{"formula": "neutral complex [WOCl(OH)2(H2O)2] in water", "case": "distorted octahedral geometry, doublet spin state", "xc": "ωB97M-V/SMD//B3LYP-D4 with no outer waters", "W atomic spin density": 0.96}